Simulation summary

With BEEF-vdW, we obtain for MnPd2 in C2/m (remark: not the ground state; doubtful: it includes the strain energy of another functional's geometry) a heat of formation of -0.26 eV per atom.
With HSE06, we obtain for Mg2CdHgTe4 in No. 6 a calculated minimum direct band gap of 1.489 eV.
With HSE06, we obtain for Hg2Cu3S5 in No. 160 a DOS near E_F (about ±0.2 eV) of 0.519 states/eV per atom.
Calculations on CsMg2GaSe4 in No. 121 with PBEsol (remark: without LO-TO splitting) yield an ω_max(Γ) of 249 1/cm.
With r²SCAN, we obtain for Y2ZrCu3 in P-3m1 a DOS near E_F (about ±0.2 eV) of 0.889 states/eV per atom, a Drude plasma energy ħω_p averaged over directions of 3.589 eV, a free-carrier plasma energy in the ab plane of 3.716 eV, a c-axis Drude plasma frequency of 3.319 eV, a ρ_0λ averaged over transport directions of 15.20 10⁻¹⁶ Ω m² and a (ρλ)_ab of 14.49 10⁻¹⁶ Ω m².
With HSE06, we obtain for NiCu2In4 in No. 166 (+3% biaxial strain in the (0001) plane) a V/N of 20.1 Å3/atom.
With rVV10, we obtain for RuNO2F6 in Cmmm (at 3 GPa) (remark: doubtful: it relaxed to a cell whose proportions differ from the given one's by over 8%) a magnetization M of 0.30 μB/atom.
Calculations on Sr2CN2ClBr in No. 8 with PBEsol yield an average electron effective mass of 0.44 m₀.
With MACE-MPA-0 (machine-learned potential), we obtain for RbKSn2Sb2 in No. 99 a lowest Γ-point phonon frequency excluding acoustic modes (imaginary reported as negative) of 41.66 1/cm.
Calculations on Hf4VS6Se4 in No. 156 with r²SCAN+D3(BJ)-ATM yield a DOS near E_F (about ±0.4 eV) of 0.185 states/eV per atom, a spin polarization near the Fermi level of 65.89 % and a largest local magnetic moment (spin contribution) of 1.398 μB.
With PBEsol, we obtain for Ru2Cu2Zn3Cd in No. 69 (-1% biaxial strain in the (001) plane) a calculated electronic band gap of 0.00 eV.
Calculations on Ba3SrSSe3 in Pmmm with rMS-RPBEl yield a V/N of 35.4 Å3/atom.
With MACE-MPA-0 (machine-learned potential), we obtain for Nb3WMo4 in No. 123 a compression modulus of 280 GPa.
Calculations on RbCdF2Br in No. 99 with r²SCAN+D4 yield a V/N of 24.1 Å3/atom.
With HISS, we obtain for Hf3TiSe5Te3 in No. 156 (at 2 GPa) a calculated electronic band gap of 0.00 eV.
Calculations on ordered Mg0.5Cd0.5S in No. 115 with r²SCAN yield a unit-cell parameter a of 4.086 Å, a c of 5.739 Å, a mass density of 3.481 g/cc and an average nearest-neighbor distance of 2.474 Å.